Computed values

wurtzite GaN with 8.33% Ca and 8.33% Si on the cation sublattice, single-domain (0001) epitaxial film, -2% biaxial strain, alloy modeled by one Ga40Ca4Si4N48 SQS; DFT-PBEsol (remark: the same calculation in r2SCAN+rVV10 missed its lab check); clamped-film piezoelectric coefficient d33,f along the film normal 1.26 pm/V
surface decomposition of CHNH* to HCN* + H* on the Si termination of TiSi2(111) in the C54 phase; optB88-vdW//rev-vdW-DF2 (remark: the same calculation in rev-vdW-DF2 missed its lab check); forward barrier E_a,fwd, referenced to the adsorbed reactant 1.20 eV
gas-phase dissociative electron attachment e⁻ + Te(NMe2)(OH) → Te(NMe2)⁻ + OH; r²SCAN-D4//ωB97X-D3(BJ) (remark: not checked against measurements); thermochemical threshold at 0 K 1.07 eV
reaction Pt(CH3)(Cp)* → Pt(Cp)* + CH3* on Si-terminated PtSi(011) (axes b < a < c); harmonic transition-state theory on RPBE//rev-vdW-DF2 (remark: the surface itself rearranges; the saddle is mainly another motion than the bond's breaking); log10 of the forward rate constant in s⁻¹ at 200 °C 11.3; log10 of the forward rate constant in s⁻¹ at 300 °C 11.6; log10 of the forward rate constant in s⁻¹ at 400 °C 11.8
gas-phase reaction SiMe2Cl2 + H2O → SiMe2Cl(OH) + HCl; PBE0-D3(BJ); reaction enthalpy at 298 K 1.2 kJ/mol; entropy change of the reaction at 298 K and 1 bar 8 J/(mol K)
gas-phase reaction Mo(NEtMe)5 → MoH(NEtMe)4 + MeN=CHMe; ωB97M-V//PBE0-D3(BJ) (remark: not checked against measurements); reaction enthalpy at 298 K 92.5 kJ/mol; Gibbs free energy change of the reaction at 298 K and 1 bar 33 kJ/mol; Gibbs free energy change of the reaction at 500 K and 1 bar -8 kJ/mol; Gibbs free energy change of the reaction at 700 K and 1 bar -48 kJ/mol
Rh [Fm-3m], in shear on (111) along [-1-12], other stresses relaxed; DFT-r2SCAN; volumetric strain at a shear strain of 1.4% 0.0 %; volumetric strain at a shear strain of 3.5% 0.1 %; volumetric strain at a shear strain of 7% 0.3 %; volumetric strain at a shear strain of 10.5% 0.7 %; volumetric strain at a shear strain of 14% 1.2 %; volumetric strain at a shear strain of 17.5% 1.9 %
gas-phase reaction Ir(hfac)(CO)2 + H2 → IrH(CO)2 + Hhfac, hfac: hexafluoroacetylacetonato; transition-state theory on ωB97M(2)//ωB97M-V (remark: not checked against measurements; the saddle lies below the separated products; oxidative addition wasn't searched); base-10 logarithm of the per-molecule reaction rate in s⁻¹ at 200 °C and p(co-reactant) = 100 Pa -11.1; base-10 logarithm of the per-molecule reaction rate in s⁻¹ at 300 °C and p(co-reactant) = 100 Pa -7.2; base-10 logarithm of the per-molecule reaction rate in s⁻¹ at 400 °C and p(co-reactant) = 100 Pa -4.5